Calculated properties

Crystal  Space group  Case  Functional  Remark  Result
trigonal cesium hexachlorostannate  P-3m1, #164  neutral missing Cl atom, relative to the pure elements, supercell of 27 atoms  PBEsol  -  ΔE_f 2.09 eV
orthorhombic GdVO3(100) surface  Pnma, #62  5.6 Å slab  HSE06  not the ground state; doubtful  electron affinity χ 2.17 eV
CsCl-type IrAl  -  Sb at the Al position, 1 out of 16  HSE06  -  N(E) within ~0.4 eV of E_F 0.446 states/eV per atom
tetragonal CuIn6Bi  P4/mmm, #123  -  GAM  -  mean atomic volume 26.1 Å³ per atom
orthorhombic Hg5O4Cl2  Ibam, #72  neutral O interstitial, relative to the pure elements, supercell of 44 atoms  r2SCAN+D4  -  ΔE_f 1.40 eV
orthorhombic ordered Mg0.5Zn0.5Te  Fdd2, #43  -  HSE06  -  lattice parameter along the a axis 8.937 Å; cell length b 8.939 Å; cell length c 12.54 Å; density ρ 4.574 g/cm3; mean nearest-neighbour distance 2.700 Å; average distance from Zn to its 4 nearest neighbors 2.671 Å
ε-nickel nitride  -  -  PBEsol+DMFT  -  largest long-lived d-shell local moment in the paramagnetic state 0.095 μ_B; maximum short-time (τ = 0) d-shell moment 1.073 μ_B
monoclinic Ba2AuN2  C2/c, #15  -  PET-OMat-S (machine-learned potential)  -  minimum optical phonon frequency ω_min at the Γ point (imaginary modes negative) 36.75 cm-1
hexagonal Mg2Cu3Ga  P6_3/mmc, #194  -  SevenNet-l3i5 (machine-learned potential)  -  K_0 92 GPa
tetragonal Ru2PtGa4  I4/mmm, #139  neutral He interstitial, 28-site supercell  r2SCAN  -  greatest distance moved by any host atom 0.081 Å
hexagonal YbZnPb(10-10) surface  P6_3mc, #186  12.2 Å slab  PBEsol  -  WF 4.31 eV
La4AuBr5  C2/m  I substituting for Br (site 2 of 3), 1 in 15  PBEsol  doubtful: it relaxed to a cell whose proportions differ from the given one's by over 8%  N(E) within ~0.4 eV of E_F 0.635 states/eV per atom
cubic NiBiSe(001) surface  P2_13, #198  12.3 Å slab  r2SCAN  -  surface energy per unit area 0.50 J m⁻²
Cd2SSe  Pmmn  -  N12-SX  -  theoretical bandgap 0.49 eV
CaZnPH  R-3m  -  PBEsol+D3(BJ)  -  theoretical largest spacing between adjacent energy levels near the Fermi level 0.596 eV; theoretical highest occupied to lowest unoccupied eigenvalue gap 0.596 eV
orthorhombic AuSn(100) surface  Pnma, #62  4.3 Å slab  HSE06  doubtful: it includes the strain energy of another functional's geometry  surface energy per unit area 0.57 J m⁻²
Hf2SiAsTe2  -  neutral missing Si atom in a sheet, 54-site supercell  TM  doubtful  N(E) within ~0.4 eV of E_F 0.238 states/eV per atom
D022 titanium trialuminide  -  Co at the Al position (site 1 of 2), 1 out of 27  AM05  doubtful: it includes the strain energy of another functional's geometry  ΔE_sub 1.42 eV
orthorhombic Al6AsSb5  Pmm2, #25  neutral As antisite on the Al site (site 4 of 4), relative to the pure elements, supercell of 48 atoms  r2SCAN  -  ΔE_f 1.74 eV
monoclinic Cu2GeSeTe2  Cm, #8  -  optPBE-vdW  -  N(E) within ~0.4 eV of E_F 0.292 states/eV per atom
Ca5Se4Te  I4/m  -  HSE06  -  formation energy per atom -2.12 eV atom⁻¹
mercuric iodide  -  neutral missing I atom (site 1 of 3) in a sheet, 24-site supercell  SG4  doubtful  WF 4.25 eV
rhombohedral VTi3C3N(11-20) surface  R3m, #160  4.5 Å slab  PBEsol+DMFT  -  largest long-lived d-shell local moment in the paramagnetic state 0.133 μ_B; maximum short-time (τ = 0) d-shell moment 1.766 μ_B; quasiparticle mass renormalisation 1.137
chalcopyrite-type zinc silicon phosphide  -  Sb at the Zn position, 1 out of 10  PBEsol  doubtful  net spin magnetic moment per cell 0.216 μ_B; highest spin moment of any atom 0.021 μ_B